Compound, Symmetry, Functional, ΔE_mix vs. Cmc21 Al₂S₃ and Cmc21 Al₂Se₃ [meV atom⁻¹]
monoclinic Al₄Se₃S₃, Cm, optB88-vdW, 14.62